Simulation summary

crystal & symmetry & method & result \\
\hline
epsilon-ditungsten carbide & - & PBEsol & atomic volume 12.3 Å³/atom \\
Ba$_7$In$_3$O$_2$ & No. 139 & r2SCAN+rVV10 & largest site-resolved magnetic moment 0.57 Bohr magnetons; saturation magnetic polarisation J$_s$ 0.00 T; absolute value of the spin polarization at E$_F$ 0.00 %; FM stabilisation energy against the most favourable competing order -6 meV per magnetic atom \\